Calculated properties

CoO (space group R3m) | PBEsol+SOC | DOS within ~0.4 eV of EF: 0.858 states/eV per atom | max. atomic spin moment ms: 1.994 μB | largest orbital moment magnitude on any atom: 0.106 μB; vs experimental value: CoO (NaCl type): ordered moment 3.8 μB (for Co, low temperature, type 2 structure, moment 11.5 deg from [001], neutron diffraction)
O₆Ti₃V (space group R3, No. 146) | TASK | DOS within ~0.4 eV of EF: 0.388 states/eV per atom | spin polarization near EF: -51.14 % | max. atomic spin moment ms: 2.326 μB
Cr2FeCoAl8 (space group I4/mmm) | WC (remark: not the ground state) | DOS within ~0.4 eV of EF: 0.450 states/eV per atom | spin polarization near EF: -8.00 % | max. atomic spin moment ms: 1.913 μB
ordered ZrSi₀.₇₅Ge₁.₂₅ (space group Cm, No. 8) | r²SCAN | DOS within ~0.4 eV of EF: 0.289 states/eV per atom | maximum phonon frequency at Γ (simulation cell): 364.4 cm⁻¹ | ΔE_mix vs. Cmcm ZrSi₂ and Cmcm ZrGe₂: 14.48 meV per atom